Simulation summary

According to SCAN+rVV10, monoclinic NbMoGe4(110) in C2/m (9.3 Å film) has a work function of 4.9 eV.
According to HSE, cubic Sr2P(001) in Fd-3m (6.2 Å film) has a work function of 2.7 eV.
According to r2SCAN+SOC, the (100) surface of Ta3WMo in C2/m (13.1 Å film) has a work function of 3.9 eV.
At the r²SCAN level, the (11-20) surface of LaYSeS in R3m (8.0 Å film) shows a work function of 2.5 eV.
At the GGA-PBEsol level, the (100) surface of RuO2 in C2/m (6.9 Å film) shows a work function of 5.7 eV. Measurements on RuO2 (tetragonal, P42/mnm) find a work function of 5.2 eV.
At the HISS level, rhombohedral Pd3Te2(0001) in R32 (7.9 Å film) shows a work function of 5.5 eV.
According to BEEF-vdW, tetragonal La9Ga4(101) in I4/m (9.3 Å film) has a work function of 2.8 eV.
According to HSEsol, a (0001) slab of Mn2Ga2Si (about 10 Å thick (on the ordered crystal's own axes)) (remark: doubtful) has a work function of 4.7 eV.
According to SG4, half-Heusler TaIrGe(110) (6.3 Å film) has a work function of 4.3 eV.
According to mBEEF, tetragonal HfZr2Cu(110) in P4/mmm (8.9 Å film) has a work function of 3.8 eV.
At the GGA-PBEsol level, the (100) surface of Cr3NAs in I4/mcm (7.9 Å film) (remark: doubtful: the cells may be in different spin or electronic states, so their differences needn't come from the stated change) shows a work function of 3.4 eV.
At the GGA-PBEsol level, the (100) surface of Y4ScS4 in I4/m (8.4 Å film) shows a work function of 2.5 eV.
At the SG4 level, the (001) surface of PtCuAl4 in C2/m (7.0 Å film) shows a work function of 4.4 eV.
At the HSE level, the (001) surface of HfAs in Cmcm (10.9 Å film) shows a work function of 3.0 eV.
At the mBEEF level, tetragonal HfCoSi(100) in I4/mmm (7.4 Å film) shows a work function of 4.3 eV.
According to GGA-PBEsol, the (001) surface of MoPt6Ni5 in Immm (17.1 Å film) has a work function of 5.3 eV.